Task: estimate the PBEsol result for TiWIrAl3 (No. 38).
Answer: formation energy per atom -0.44 eV/atom